Computed values

Q: What does r2SCAN give for the (Si(Al)–N(O)) defect complex in α-aluminum(III) oxide [R3̄c, rhombohedral] (charge 0, atom: O with 1 Si at 1.79 Å and 3 Al at 1.91 to 2.05 Å, 1.8 Å from the defect)?
A: The ground-state Bader charge of O is -1.67 e and the Bader charge difference Δq of O (defective minus pristine crystal) is 0.00 e.